First-principles data

crystal; symmetry; system; functional; remark; result
wurtzite-phase Zn₀.₆₇Mg₀.₃₃O with an uncompensated oxygen vacancy concentration of 6.25% of O sites; -; stress-free, one quasi-random Zn32Mg16O45 cell, single domain; PBEsol; not checked against measurements; "stiffness coefficient C11 186 GPa; stiffness coefficient C12 101 GPa; stiffness coefficient C13 89 GPa; stiffness coefficient C33 169 GPa; stiffness coefficient C44 43 GPa"
free-standing (111) slab of monoclinic (P21/c) HfO₂ with 4 cation layers; -; bare; r²SCAN+rVV10; "not checked against measurements; the k-mesh can miss a band edge"; "energy from the valence band maximum to the vacuum level (average of both surfaces) 7.18 eV; mean electron affinity of the two faces 2.55 eV; theoretical band-gap energy (counting any surface states) 4.6 eV"
methylated a-SiO₂ (SiOCH model) with 2.8 Si-CH₃ and 1.4 OH per nm²; -; reaction benzaldehyde → C7H6O(CH3)* (in which the surface's Si-C bond parts, with what it took from the surface in brackets), 1.45 nm² cell, gas at 10 Pa; transition-state theory on r²SCAN+rVV10; "this method missed its lab check on sticking probabilities; a lower, reacted state exists; one patch of a glass that a learned potential made; the slab may have a lower form; with estimated vibrations"; "log₁₀ of the net reaction rate per surface site (s⁻¹) at 150 °C, side reactions ignored -27.0; log₁₀ of the net reaction rate per surface site (s⁻¹) at 250 °C, side reactions ignored -22.1; log₁₀ of the net reaction rate per surface site (s⁻¹) at 350 °C, side reactions ignored -18.7; log₁₀ of the net reaction rate per surface site (s⁻¹) at 450 °C, side reactions ignored -16.3"
ZnNi₃B₂; C2/m, monoclinic; r2SCAN structure, axes b < c < a; HSE06; -; ρ_0λ from the directionally averaged conductivity in the constant-mean-free-path approximation 14.8 ×10⁻¹⁶ Ω m²